[PBEsol] (001)-oriented cubic TiC surface, 13.0 Å slab (remark: doubtful: it includes the strain energy of another functional's geometry): surface energy = 1.92 J/m2 [measured: TiC (Fm-3m): mean surface energy 1.19 J/m² (face)]
[PBEsol] LiCdGa2 in P2/m, neutral antisite Ga on the Cd sublattice (site 2 of 2), 24-atom host supercell, chemical potentials taken from the elemental phases: formation energy = 0.04 eV
[TPSS] B4 MgO, substitutional Ga impurity at the Mg site, 1/18 substitution (remark: doubtful: it includes the strain energy of another functional's geometry): substitution energy = 3.18 eV
[r²SCAN] Ti2NbMoN4 in P-3m1, substitutional Sb impurity at the Mo site, 1/4 substitution: substitution energy = 5.04 eV
[PBEsol] (111)-oriented fluorite-type CoSi2 surface in Fm-3m, 12.2 Å slab (remark: doubtful: it includes the strain energy of another functional's geometry): surface energy = 1.73 J/m2
[PET-OMat-S (machine-learned potential)] VWGe2Si2 in Cmmm: bulk modulus = 170 GPa
[PET-OMat-S (machine-learned potential)] PtPdGe2 in Pmc21: shear modulus (Hill average) = 46.65 GPa, Young's modulus (Hill average) = 125.2 GPa
[PBEsol] (100)-oriented rutile SnO2 surface, 7.2 Å slab: ionization potential = 8.00 eV [measured: SnO2 (P42/mnm): ionisation energy 8.6 eV]
[r²SCAN] (110)-oriented MgAgAs-type ScAuSn surface, 6.9 Å slab: calculated band gap = 0.00 eV
[PBE] (010)-oriented MgSnO2 surface in P21/m, 3.5 Å slab: ionization potential = 4.69 eV
[PET-MAD-S 1.6 (machine-learned potential)] TiPtSi2 in Pmn21: formation energy = -0.59 eV/atom
[r²SCAN] (110)-oriented Li2PdGa surface in F-43m, 12.8 Å slab: work function = 3.75 eV